Calculated properties

compound & symmetry & functional & remark & energy of mixing from ZnC4H4S4 and ZnC4H4Se4 in the C2 structure [meV/atom] \\
\hline
ZnC$_4$H$_4$Se$_3$S & No. 1 & HSE06 & doubtful: it includes the strain energy of another functional's geometry & 1.44 \\